Calculated properties

vdW-DF-cx gives Ag₂GeS₂Se₂Sr (space group P1, triclinic) (-1% equibiaxial strain in (010)) a computed band gap of 0.28 eV.
PET-MAD-S 1.6 (machine-learned potential) predicts that CuS₃SnY (space group P2₁/m, monoclinic) has a volume of 22.1 Å³ per atom.